Computed values

Formula; Case; Functional; Remark; Additional specific resistance due to the solute [fΩ m²]; Resistance–area product (RA) [fΩ m²]; Mean probability of electron backscattering at the interface [%]; Conductance per area from the Landauer formula [×10¹⁵ S/m²]
Sn impurity at the bcc Mo Σ5 (310)[001] symmetric tilt GB; substituting for Mo, 3.19 solute atoms per nm²; LAK + Landauer transport; "the same calculation in r2SCAN missed its lab check on pure metals' clean boundaries; may not be converged"; 0.46; 1.16; 57.9; 0.4979
Al at the Σ7 (21-30)[0001] symmetric tilt grain boundary in hcp Ru; substituting for Ru, 1.64 solute atoms per nm²; LAK + Landauer transport; "the same calculation in r2SCAN missed its lab check on pure metals' clean boundaries; may not be converged"; 0.133; 0.712; 51.1; 0.7181
Al solute at the fcc Cu Σ3 (112)[1-10] STGB; substituting for Cu, 3.19 solute atoms per nm²; r2SCAN + Landauer transport; "this method missed its lab check on pure metals' clean boundaries; may not be converged"; 0.073; 0.178; 16.7; 0.9389